Simulation summary

[PBEsol+U] VTaAl2O8 [Cm, no. 8]: calculated widest gap in the density of states around E_F = 2.492 eV, calculated ε(lowest unoccupied) − ε(highest occupied) = 2.492 eV
[PBEsol] TiZrSr2O6 [I4/m, no. 87], Ba replacing Sr, 1 out of 6: calculated widest gap in the density of states around E_F = 2.625 eV, calculated ε(lowest unoccupied) − ε(highest occupied) = 2.625 eV